{"compound": "aqueous [Cd(C4H5O6)(H2O)6]⁺", "system": "capped trigonal prismatic, singlet, ligand bound by 1 carboxyl O, protonated at alcohol O ×2 and carboxyl O; ligand, in any protonation state: L-tartrate", "method": "B3LYP-D4/C-PCM with no outer waters", "bond length from Cd to the ligand's carboxyl O [Å]": 2.293, "shortest bond length from Cd to water [Å]": 2.381, "longest bond length from Cd to water [Å]": 2.476}